When a Ga dangling bond (backed by three N) near the interface of SiO2 on the polar faces of GaN (0.7 Å into the GaN from interface 1, the Ga face, (0001), of GaN against SiO2, total charge 0, reaction: Ga• + HCl → Ga-Cl + H) is calculated with RPBE (remark: one path at one site in one model; the released atom ends up bonded, not free; an end point may not be fully relaxed; the path dips below its start; not checked against measurements), the energy change from the isolated neutral dangling bond and gaseous HCl to the initial state is 1.34 eV. We ran LC-ωPBE on Ge dangling bond with two Ge and one O back bonds near the Ge(001)/Al2O3 interface (0.9 Å into the Ge from interface 1, the upper (001) face of Ge against Al2O3, total charge 0, reaction: Ge• + HCl → Ge-Cl + H) (remark: one path at one site in one model; the released atom ends up bonded, not free; not checked against measurements) and found that its energy change from the isolated neutral dangling bond and gaseous HCl to the initial state is 0.60 eV, its ΔETS vs. DB⁰ + HCl(g) is 0.93 eV and its final-state energy relative to the isolated neutral dangling bond and gas-phase HCl is -0.30 eV.